We ran r2SCAN+U+rVV10 on BaVHO2 in P4/mmm and found that its E_form is -2.21 eV atom⁻¹.
When CsHg2I5 in R3 is calculated with r2SCAN+rVV10, the E_form is -0.70 eV atom⁻¹.
We ran r2SCAN+rVV10 on Mg2HfBr6 in P3m1 and found that its E_form is -1.54 eV atom⁻¹.
When BaGeH3 in C2/m is calculated with HSE06, the E_form is -0.25 eV atom⁻¹.